{"compound": "Ge(110) with a full top-site H termination (one H per top Ge atom) after adsorbing 0.7 HF per nm²", "system": "1.36 nm² cell", "method": "r²SCAN+rVV10", "remark": "a rebuilt layer, which a real surface needn't reach; from a provisional projection", "ICOHP(H-Ge), mean for added H bonded to 1 Ge [eV]": -5.90, "mean ICOBI per H–Ge bond, added H with 1 Ge neighbors": 0.87}